Simulation summary

| Formula | System | Method | Remark | Zn 2p3/2 BE shift from the substrate signal [eV] | Initial-state part of BE(Zn 2p3/2) − BE(substrate Zn 2p3/2) [eV] |
|---|---|---|---|---|---|
| hydroxylated wurtzite ZnO(0001), with 5.6 bridging OH per nm² | surface Zn atom (bonded to 3 O; 1.3 Å below the adsorbate-free surface's top heavy atom) beside reacted AlEt3 (split into C4H10Al (on O) and C2H5 (on Zn)), coverage 0.92 per nm² | r²SCAN ΔSCF on r²SCAN+rVV10 geometries | its lab check passed, but had no case like this; the slab has an unscreened polarization field; the slab's own field lowers the top's lines by roughly 0.2 eV against the substrate's; other products may be lower | 0.46 | 0.47 |